Computed values

We ran ωB97M-V/SMD//B3LYP-D4 with no outer waters on the aqueous [Cr(CH3N5)(OH)2(H2O)3]⁺ ion (octahedral, quartet, ligand bound by 1 ring N, protonated at ring N; ligand, in any protonation state: 5-aminotetrazolate) and found that its Cr charge in Knizia's intrinsic atomic orbital scheme is 1.49 e, its intrinsic atomic orbital charge on the 5-aminotetrazolate ligand is 0.22 e, its mean q_IAO per OH ligand is -0.57 e, its average IAO charge per water ligand is 0.14 e, its most positive IAO partial charge among the hydrogen atoms is 0.439 e and its atomic spin population of chromium is 2.90.